| crystal | space group | system | functional | result |
|---|---|---|---|---|
| Mg2Ni3O8 (magnesium nickel oxide) | C2/m | substitutional Ru impurity at the Ni site | the study of a defect (r2SCAN, against HSE06's band edges) | defect's formation energy in mid-gap, under the growth that favours it 0.32 eV |
| CaTi3Bi4 intermetallic | Fmmm | - | DFT-r2SCAN | volume 24 Å³/atom |
| V2B3 (vanadium boride) | Cmcm | (131) facet | DFT-r2SCAN | work function 4.7 eV |
| As1 S4 Th5 | Immm | - | DFT-r2SCAN | net moment 0.0 μB/atom |